Simulation summary

* Sn₂Ge₆TeSSe₆ (space group Cm): SevenNet-l3i5 (machine-learned potential) (remark: doubtful: it includes the strain energy of another functional's geometry) mixing enthalpy with respect to Pm SnGe₃SSe₃ and Pm SnGe₃TeSe₃ 0.350 meV/atom